First-principles data

1. hexagonal BaAgBi (11-20) surface (P-6m2, hexagonal), 9.7 Å thick layer: r²SCAN+SOC (remark: doubtful: it includes the strain energy of another functional's geometry) specific surface energy 0.63 J/m2
2. orthorhombic HgHfTiAg (Cmm2, orthorhombic): HSE06 theoretical bandgap energy 0.00 eV
3. orthorhombic CuGe3As4 (Pmn2_1, orthorhombic): r²SCAN enthalpy of formation 0.01 eV per atom
4. orthorhombic ordered ZnS0.75Te0.25 (Amm2, orthorhombic), Sb atom occupying a Te lattice site, sublattice concentration 1/4: vdW-DF2 theoretical HOMO-LUMO gap 0.000 eV
5. tetragonal Ti2VIr3 (P4/mmm, tetragonal): PET-OMAD-S (machine-learned potential) (remark: without LO-TO splitting) maximum zone-center phonon frequency (no LO-TO splitting) 289 cm^-1
6. triclinic Na2CaP2O7 (sodium calcium pyrophosphate) (P-1, triclinic), neutral P vacancy defect (site 1 of 2), 48 atoms per supercell, pure elements as reference: PBEsol formation energy 15.39 eV
7. monoclinic Zr6N5O (010) surface (C2/m, monoclinic), 4.8 Å thick layer: BLYP (remark: doubtful: it includes the strain energy of another functional's geometry) specific surface energy 2.56 J/m2
8. galena (lead sulfide) (Fm-3m, cubic), Ru atom occupying a Pb lattice site, sublattice concentration 1/16: LAK (remark: doubtful: it includes the strain energy of another functional's geometry) substitutional energy 2.71 eV